Crystal & Space group & System & Method & Remark & Result \\
\hline
MgZrPdZn & F-43m & neutral Zr-on-Mg antisite, 32-atom cell & HSE06 & doubtful: the average over energy may be far from the value at the Fermi level itself, and can even change the other way & density of states within about 0.4 eV of the Fermi level 0.373 states/eV per atom \\
Cd2SSe & I41/amd & - & PBEsol & - & density of states within about 0.4 eV of the Fermi level 0.274 states/eV per atom \\
Ti2NbMo3 intermetallic & Amm2, #38 & (010)-oriented surface, 4.4 Å thick film & r2SCAN+SOC & doubtful & density of states within about 0.2 eV of the Fermi level 1.295 states/eV per atom \\
barium gold phosphide Ba8Au2P & C2/m, #12 & (001)-oriented surface, 14.8 Å thick film & HSE06 & - & density of states within about 0.2 eV of the Fermi level 0.866 states/eV per atom \\